With PBEsol, we obtain for the (110) surface of CrCoB [Fmmm] (7.1 Å film) (remark: doubtful) a net magnetic moment μ of 0.09 μB/atom.
With PBEsol, we obtain for the (101) ThCr2Si2-type SmCo2Si2 surface (film thickness 10.8 Å) a net magnetic moment μ of 1.14 μB/atom.
Calculations on the Co-Pt-Cu compound Co2Pt2Cu5 [Imm2] with r2SCAN yield a net magnetic moment μ of 0.49 μB/atom.
With PBEsol, we obtain for the (10-10) Fe surface [P6/mmm] (film thickness 4.5 Å) a net magnetic moment μ of 2.62 μB/atom.
Calculations on the (100) surface plane of iron cobalt germanide Fe2Co5Ge [Pbam] (film thickness 12.2 Å) with HSE06 yield a net magnetic moment μ of 1.89 μB/atom.
Calculations on the (100) surface plane of Fe-Rh-Pd compound FeRhPd [P4/nmm] (film thickness 4.0 Å) with LDA yield a net magnetic moment μ of 1.23 μB/atom.
With PBEsol, we obtain for Zr3VS8 [R-3m] a net magnetic moment μ of 0.08 μB/atom.
With LDA, we obtain for the (11-20) surface plane of Pd-Ni compound PdNi3 [R-3m] (film thickness 3.9 Å) a net magnetic moment μ of 0.65 μB/atom.
With r2SCAN, we obtain for CoPt4Cu3 [P1] a net magnetic moment μ of 0.31 μB/atom.
Calculations on the (100) surface of NpAsTe [P4/nmm] (8.1 Å film) with r2SCAN (remark: doubtful: the cell isn't fully relaxed) yield a net magnetic moment μ of 1.31 μB/atom.
Calculations on the (100) surface plane of Cr-Al compound Cr3Al4 [I4/mmm] (film thickness 6.0 Å) with r2SCAN (remark: doubtful: the cells may be in different spin or electronic states, so their differences needn't come from the stated change) yield a net magnetic moment μ of 0.48 μB/atom.
Calculations on CrIn2Se2S2 [Imma] with HSE06 yield a net magnetic moment μ of 0.51 μB/atom.
With r2SCAN, we obtain for the (100) surface plane of Mn-Fe-Co compound MnFe2Co3 [Cmmm] (film thickness 8.3 Å) a net magnetic moment μ of 2.52 μB/atom.
Calculations on the (010) surface plane of copper manganese bismuth selenide CuMnBiSe3 [P2_1/m] (film thickness 7.8 Å) with PBEsol (remark: not the ground state) yield a net magnetic moment μ of 0.83 μB/atom.
Calculations on the (001) LiCrGe2O6 surface [C2/c] (film thickness 10.2 Å) with PBEsol+U yield a net magnetic moment μ of 0.30 μB/atom.
Calculations on the (110) surface plane of Co-Pd-Al compound CoPd4Al5 [P4/mmm] (film thickness 8.5 Å) with HISS yield a net magnetic moment μ of 0.16 μB/atom.
With HSE06, we obtain for a (10-10) slab of titanium nickel arsenide Ti6NiAs2 (approximately 12 Å thick, indexed in the unit cell of the ordered structure) a net magnetic moment μ of 0.29 μB/atom.
With r2SCAN, we obtain for a (001) slab of V-Pd compound V4Pd5 (~7 Å thick, outermost Pd replaced by Ni) a net magnetic moment μ of 0.48 μB/atom.
Calculations on the (100) surface of TlCuBiCl6 [C2] (3.5 Å film) with PBEsol yield a net magnetic moment μ of 0.11 μB/atom.
With LDA, we obtain for the (100) surface plane of Fe-Ir compound Fe5Ir [Cmmm] (film thickness 6.1 Å) a net magnetic moment μ of 2.18 μB/atom.
Calculations on EuZn2Si2 [Fmmm] with mBEEF yield a net magnetic moment μ of 1.40 μB/atom.
Calculations on the (10-10) surface plane of lithium praseodymium antimonide Li3PrSb2 [P-3m1] (film thickness 7.9 Å) with PBEsol yield a net magnetic moment μ of 0.34 μB/atom.
With MS-PBEl, we obtain for the (110) surface plane of manganese aluminum silicide Mn2AlSi [P4/mmm] (film thickness 8.1 Å) a net magnetic moment μ of 1.16 μB/atom.
With PBEsol, we obtain for the (010) Co2P2O7 surface [P2_1/c] (film thickness 4.8 Å) (remark: not the ground state) a net magnetic moment μ of 0.55 μB/atom.